Compound  System  Functional  Remark  Shortest bond length N-C [Å]  Longest bond length N-C [Å]  Bond length N-Si [Å]  Hydrogen-bond length from H to its acceptor (accepted from O) [Å]  Height above the adsorbate-free surface's top heavy atom [Å]
α-cristobalite SiO2(101) slab with single (Q3) silanols at a coverage of 4.9 nm⁻²  N atom (in C6H18N3Si; bonded to 2 C and Si; accepting an H bond from O) of the adsorbed product of the step O-H* + SiH(NMe2)3 → O-Si(NMe2)3* + H2, adsorbed at a surface density of 0.61 × 10¹⁴ per cm²  r2SCAN+rVV10  the product may have lower forms  1.46  1.47  1.76  1.67  1.7